Calculated properties

Compound	Symmetry	Case	Theory	Remark	Result
hexagonal TaB$_2$	-	Ca-for-Ta substitution, substitution level 1/24	SOGGA	-	density of states within about 0.4 eV of the Fermi level 0.294 states/eV per atom
strontium iron tantalum oxide (Sr$_2$FeTaO$_6$)	Fm$\bar{3}$m, #225	neutral vacant O site, periodic cell with 30 atoms	PBEsol	not the ground state	density of states within about 0.4 eV of the Fermi level 0.262 states/eV per atom; spin polarisation near the Fermi level -83.41 %; net spin moment of the cell 12.98 μB; largest spin moment on one atom 3.688 μB
Ni$_2$Au$_3$CuSn$_6$ intermetallic	P$\bar{3}$m1, #164	neutral vacant Sn site (site 1 of 3), periodic cell with 36 atoms	BLYP	-	density of states within about 0.4 eV of the Fermi level 0.428 states/eV per atom
titanium tungsten molybdenum boride (Ti$_3$WMo$_2$B$_4$)	Amm2, #38	neutral Mo on the Ti site (10-fold site), periodic cell with 30 atoms	AM05	-	density of states within about 0.4 eV of the Fermi level 0.336 states/eV per atom
La$_3$Cu$_4$Al$_4$ intermetallic	I$\bar{4}$2m, #121	Au-for-Cu substitution, substitution level 1/12	HSE06	-	density of states within about 0.4 eV of the Fermi level 0.431 states/eV per atom
Ca3Ga5	P21/m	Ge substituting for Ga (site 1 of 3), 1 in 20	PBEsol	-	density of states within about 0.4 eV of the Fermi level 0.329 states/eV per atom
karelianite (V$_2$O$_3$)	-	Ag-for-vanadium substitution, substitution level 1/16	PBEsol	-	density of states within about 0.4 eV of the Fermi level 0.582 states/eV per atom; spin polarisation near the Fermi level 32.62 %; net spin moment of the cell 15.73 μB; largest spin moment on one atom 1.141 μB
Pd2AgSe4	Fd-3m	-	optB86b-vdW	-	density of states within about 0.4 eV of the Fermi level 0.511 states/eV per atom